TaMoS2Se2 (Pmc21), neutral Se-on-S antisite (next to 1 Mo and 2 Ta), 24-atom cell, from the pure elements
functional: HSE06+D3(BJ)
remark: doubtful: it includes the strain energy of another functional's geometry
defect formation energy: 0.41 eV

ZrAu6Ag (C2/m), neutral Au vacancy (next to 1 Ag, 8 Au and 3 Zr), 32-site supercell, all Δμ = 0 relative to the elemental phases
functional: PBEsol
defect formation energy: 1.16 eV

Y4SnC2Bi (P-6m2), neutral Y vacancy (site 1 of 2), 32-atom cell, from the pure elements
functional: PET-OMAD-S (machine-learned potential)
defect formation energy: 4.45 eV

AuAg3 (I4/mmm), neutral N interstitial, in the gold-rich limit, using a cell of 32 atoms
functional: TPSS
remark: doubtful: it includes the strain energy of another functional's geometry
defect formation energy: 3.78 eV